Computed values

Formula	Space group	Theory	Remark	Alloy formation enthalpy from the P4/mmm parent compounds CrFePt₆ and CrFePd₆ [meV per atom]
Cr-Fe-Pd-Pt compound CrFePd₅Pt	Amm2	MS-PBEl	doubtful: it includes the strain energy of another functional's geometry	-8.848